Computed values

Formula & Space group & System & Theory & Result \\
\hline
norsethite BaMgC2O6(11-20) surface & R-3m & 5.0 Å slab & DFT (r2SCAN) & calculated band gap 4.69 eV \\
β-Ge3N4 & P63/m & (0001) surface, 4.7 Å film & MACE-MPA-0 (machine-learned potential) & surface energy per unit area 1.72 J/m2 \\